Simulation summary

At the r²SCAN level, HfO2 (P21/c) (baddeleyite, a < b < c, β = 100°, triaxial tension with σ_1 = σ_2 = σ_3) shows an interatomic distance of the most elongated Hf-O neighbor pair at 0% average linear strain of 2.231 angstrom, an interatomic distance of the most elongated Hf-O neighbor pair at 0.8% average linear strain of 2.270 angstrom, an interatomic distance of the most elongated Hf-O neighbor pair at 1.4% average linear strain of 2.301 angstrom, an interatomic distance of the most elongated Hf-O neighbor pair at 1.7% average linear strain of 2.321 angstrom, an interatomic distance of the most elongated Hf-O neighbor pair at 2% average linear strain of 2.341 angstrom and an interatomic distance of the most elongated Hf-O neighbor pair at 2.5% average linear strain of 2.393 angstrom.